Calculations on tetragonal Ca-In-Sn compound Ca5In4Sn [P4/mmm] with MACE-MPA-0 (machine-learned potential) yield an elastic constant C44 of 28.18 GPa, a Hill-averaged Poisson ratio of 0.253, a v_L (polycrystal) of 3.573 km/s, a shear sound speed (polycrystalline) of 2.054 km/s and an elastic Debye temperature θ_D of 221.3 K.

With EAM (force field), we obtain for orthorhombic Cu-Pt-Ni-Al compound CuPtNi2Al2 [Amm2] (+1.6% uniaxial deformation along [001]) a cell volume per atom of 13.3 Å³/atom.

With r²SCAN+D4, we obtain for monoclinic C3H6N2S [P2_1/c] (at a pressure of 2 GPa) a calculated smallest valence-to-conduction band gap at the same k-point of 3.789 eV.

Calculations on rhombohedral Sc5SeO4 [R-3m] with DFT (PBEsol) yield an elastic constant C33 of 254.4 GPa, an elastic constant C44 of 102.2 GPa, a Hill-averaged Poisson ratio of 0.261, a v_L (polycrystal) of 7.502 km/s, a shear sound speed (polycrystalline) of 4.268 km/s and an elastic Debye temperature θ_D of 611.7 K.

With DFT (PBEsol), we obtain for monoclinic La3Au2Si4 (lanthanum gold silicide) [C2/m] a near-Fermi-level density of states (DOS, window half-width ≈ 0.2 eV) of 0.485 states/eV per atom, a G_VRH of 58.38 GPa, an isotropic Young's modulus in the Voigt–Reuss–Hill (VRH) scheme of 146.1 GPa, a Hill-averaged Poisson ratio of 0.252, a v_L (polycrystal) of 4.777 km/s and a shear sound speed (polycrystalline) of 2.752 km/s.

Calculations on Ag7In [Pmmm] with HSE12s yield a near-Fermi-level density of states (DOS, window half-width ≈ 0.2 eV) of 0.234 states/eV per atom.

Calculations on hexagonal ZrTe2 (zirconium telluride) [P6_3mc] (+3.6% strain along the [11-20] axis, no transverse cell relaxation) with r²SCAN+D3(BJ) yield a near-Fermi-level density of states (DOS, window half-width ≈ 0.2 eV) of 0.205 states/eV per atom, a strain energy per atom of 8.698 meV per atom and an axial stress under uniaxial loading (tensile positive) of 2.436 GPa.

With MACE-MPA-0 (machine-learned potential), we obtain for Zr5Ge [P-62m] a G_VRH of 19.26 GPa, an isotropic Young's modulus in the Voigt–Reuss–Hill (VRH) scheme of 54.50 GPa, an elastic constant C11 of 121.5 GPa, an elastic constant C12 of 111.5 GPa, an elastic constant C13 of 80.47 GPa and an elastic constant C33 of 176.1 GPa.

Calculations on triclinic Sn3Ba8GeP8 [P1] ((001)-plane biaxial strain: -0.8%) with DFT (PBEsol) yield a hole eff. mass (directional harmonic avg.) of 0.520 m_0, a strain energy per atom of 1.051 meV per atom and an average in-plane stress (σ_xx + σ_yy)/2 (tensile > 0) of -0.655 GPa.

With rVV10, we obtain for C20H10N2 [P-1] (at 6 GPa) (remark: doubtful: the cell isn't fully relaxed) an electron effective mass of 1.96 m_0.

With r²SCAN+rVV10, we obtain for orthorhombic NbWPt2Te8 (niobium tungsten platinum telluride) [Pmm2] a cell volume per atom of 26.2 Å³/atom.

Calculations on monoclinic Pd2TeSeO6 [Cm] with rVV10 (remark: doubtful) yield a hole eff. mass (directional harmonic avg.) of 2.352 m_0.